Simulation summary

Calculations on the (100) surface of BaRh2GeP [I4mm] (6.0 Å film) with vdW-DF3-opt1 (remark: doubtful: it includes the strain energy of another functional's geometry) yield a surface energy γ of 1.4 J/m².
Calculations on a Li_Cr^{0} center in CrLi2NaO4 [I-42m] (supercell size: 32 atoms) with r2SCAN+rVV10 (remark: doubtful: the moment doesn't fit the electron count, so bands are partly filled on this k-mesh) yield a total magnetization of the cell of 2.493 μ_B and a maximum spin magnetic moment on a single atom of 0.625 μ_B.
With r2SCAN+SOC, we obtain for CuSrGe [P63/mmc] a density of electronic states g(E) within roughly 0.2 eV on either side of the Fermi level of 0.745 states/eV per atom.
Calculations on an AlZnMg3(100) slab [C2/m] (10.4 Å thick layer) with DFT-r2SCAN yield a WF of 3.4 eV.
With DFT-PBEsol, we obtain for the (010) surface of RbCO2 [Pbam] (11.3 Å film) a surface energy γ of 1.4 J/m².
With DFT-r2SCAN, we obtain for an Y_Ca center in beta-CaB2H8 [P42/m] (1/4 substitution) a total magnetization of the cell of 1 μ_B and a maximum spin magnetic moment on a single atom of 0.282 μ_B.
Calculations on a 2D slab of BiSbSeTe2 [R3m] (3 monolayers) with rSCAN (remark: doubtful) yield an E_vac − E_CBM of 5.0 eV.
Experiment gives undoped MgSe (zinc blende, F-43m) a band gap of 4.05 eV (300 K). Calculations on Bi substituting for Se in wurtzite MgSe [P63mc] (1 in 36) with HSE06+SOC yield a calculated width of the largest electronic gap close to EF of 1.120 eV, a total magnetization of the cell of 1.002 μ_B, a maximum spin magnetic moment on a single atom of 0.316 μ_B and a largest magnitude of the atomic orbital moment μL of 0.311 μ_B.
With DFT-PBEsol, we obtain for a Cu_Co center in Co3MnHf2 [R-3m] (1/12 substitution) a density of electronic states g(E) within roughly 0.4 eV on either side of the Fermi level of 1.079 states/eV per atom, a spin polarization near the Fermi level of -1.24 %, a total magnetization of the cell of 11.29 μ_B and a maximum spin magnetic moment on a single atom of 1.975 μ_B.
Calculations on a Zn_Hg center in stannite HgCu2GeTe4 (1/4 substitution) with DFT-r2SCAN yield an a of 6.153 angstrom, a unit cell dimension c of 11.97 angstrom, a mean distance between the dopant and its 4 nearest neighbours of 2.696 angstrom and a ΔV/V (per-atom volumes) of -1.231 %.
With DFT-r2SCAN, we obtain for Ga4Ag2PdBa [R-3m] a density of electronic states g(E) within roughly 0.2 eV on either side of the Fermi level of 0.396 states/eV per atom.
Calculations on a CuMoTiHf(110) slab [P4mm] (9.1 Å thick layer) with r2SCAN+SOC yield a surface energy γ of 2.1 J/m².
Calculations on Ni3V [P63/mmc] with r2SCAN+rVV10 yield a formation energy per atom of -0.2 eV atom⁻¹.
With DFT-r2SCAN, we obtain for an O_i^{0} center in Al5InAs6 [P1] (36-atom supercell, elemental reference states) an E_f of -1.6 eV.
With r2SCAN+rVV10, we obtain for a Pd_Fe center in FeLa2LiO6 [R-3] (1/4 substitution) (remark: not the ground state) a total magnetization of the cell of 10 μ_B and a maximum spin magnetic moment on a single atom of 2.438 μ_B.
With r2SCAN+D3(BJ)+SOC, we obtain for a Si_i^{0} center in Cu2BaSi [Pmmn] (supercell size: 32 atoms) a density of electronic states g(E) within roughly 0.4 eV on either side of the Fermi level of 0.418 states/eV per atom.
With HISS, we obtain for a V_Ga^{0} center (site 2 of 3) in Ga6Cu6Y [C2/m] (supercell size: 26 atoms) a density of electronic states g(E) within roughly 0.4 eV on either side of the Fermi level of 0.242 states/eV per atom.
With HISS, we obtain for a Rh2Sc7Se2(010) slab [Imm2] (21.0 Å thick layer) a WF of 3.6 eV.
With r2SCAN+D3(BJ), we obtain for a Mg5SSe4(010) slab [Immm] (10.8 Å thick layer) (remark: doubtful: it includes the strain energy of another functional's geometry) a surface energy γ of 0.6 J/m².
With DFT-PBEsol, we obtain for a Zn3CdS4(11-20) slab [R3m] (5.8 Å thick layer) an E_vac − E_VBM of 6.1 eV.
Calculations on Bi2GaIn6 [C2/m] with r2SCAN+D4+SOC (remark: doubtful: it includes the strain energy of another functional's geometry) yield a formation energy per atom of 0.1 eV atom⁻¹.
Calculations on an As_Pd^{0} center in Pd2Sr3As3 [P21/m] (supercell size: 32 atoms) with DFT-PBEsol yield a density of electronic states g(E) within roughly 0.4 eV on either side of the Fermi level of 0.333 states/eV per atom.
Calculations on Cu8Co [I4/mmm] with vdW-DF-C09 yield a density of electronic states g(E) within roughly 0.2 eV on either side of the Fermi level of 0.726 states/eV per atom, a spin polarization near the Fermi level of -57.29 % and a maximum spin magnetic moment on a single atom of 1.151 μ_B.
Calculations on a Sn_Si center (site 3 of 3) in GaIr3Y2Si4 [C222] (1/12 substitution) with DFT-r2SCAN yield an a of 5.883 angstrom, a b lattice parameter of 5.848 angstrom, a unit cell dimension c of 10.05 angstrom, a mean distance between the dopant and its 5 nearest neighbours of 2.704 angstrom and a ΔV/V (per-atom volumes) of 2.719 %.